DFT results

r2SCAN predicts that Rh at the Σ3 (112)[1-10] symmetric tilt grain boundary of bcc Mo (1 solute atom per 0.73 nm²) (remark: not checked against measurements) has a solute segregation energy at the fracture surface, lowest-energy site of both surfaces, relative to a substitutional site in bulk Mo (negative means attraction to the surface) of -1.09 eV.